Calculations on the (11-20) surface of Ti3AgS6 (R-3) (5.8 Å film) with GGA-PBEsol yield a density of states within about 0.2 eV of the Fermi energy of 0.760 states/eV per atom.

Calculations on intermetallic TaRuNiCu (No. 47) with HISS yield a density of states within about 0.4 eV of the Fermi energy of 0.234 states/eV per atom.

With PET-OMat-S (machine-learned potential), we obtain for lanthanum palladium germanide (LaPd4Ge2) (No. 136) a mean atomic volume of 18.1 Å³/atom.

With r²SCAN, we obtain for Mn3Rh2Se8 (C2/m) (remark: not the ground state) a net magnetic moment μ of 0.85 Bohr magnetons per atom.

Calculations on a (1 1 0)-oriented surface of barium yttrium silver selenide (BaYAgSe3) (No. 63) (4.0 Å thick film) with r²SCAN yield an ionization energy of 4.78 eV.

With PET-OMat-S (machine-learned potential), we obtain for a neutral Sb vacancy (site 2 of 5) in Ga2Al4AsSb5 (P3m1) (36-atom cell, from the pure elements) an E_form of 2.98 eV.

With mTASK, we obtain for a (1 0 0)-oriented surface of BaAg2GeS4 (No. 23) (10.0 Å thick film) (remark: doubtful: a label or description may not fit the structure that was computed) a conduction band minimum below the vacuum level of 2.69 eV.

Calculations on intermetallic BaAg2Al2 (No. 139) with r²SCAN yield a lattice parameter a of 4.482 Å and a length of lattice vector c of 11.90 Å.

Calculations on O substituting for N (site 4 of 6) in TiVW4N6 (Pm) (1 in 12) with r²SCAN yield a substitutional energy of -0.11 eV.

With SOGGA, we obtain for copper-site lithium (LiCu) in intermetallic HfCuSn (No. 157) (1-in-9 replacement) (remark: doubtful: it includes the strain energy of another functional's geometry) a substitutional energy of -0.35 eV.

With r²SCAN, we obtain for neutral germanium on the ruthenium site (GeRu) in ytterbium ruthenium germanide (YbRu2Ge2) (No. 139) (25-atom simulation cell, with respect to the elemental phases) an E_form of 1.69 eV.

With r²SCAN+rVV10+SOC, we obtain for Zr substituting for Sb (next to 6 Se) in Sb2Se2Te (R3m) (1 in 14) a substitutional energy of -3.02 eV.